First-principles data

According to rev-vdW-DF2, SiHI2 adsorbed on Si-terminated PtSi(011) (axes b < a < c) precovered with 3.8 CH3 per nm² (1.58 nm² surface supercell) has a shortest bond from adsorbate Si to surface Si of 2.35 Å, a longest I-Si bond length within the adsorbate of 2.52 Å and a Si-H bond length within the adsorbate of 1.49 Å.